* monoclinic InSn₃Sr₃ [C2/m, monoclinic]: HSE06 hybrid DFT calculated E_g 0.00 eV
* AcAg2O4 [C2/c]: r2SCAN meta-GGA O 2p PDOS per atom integrated over occupied states 4.8, VBM-referenced center of mass of the occupied O 2p partial DOS -2.96 eV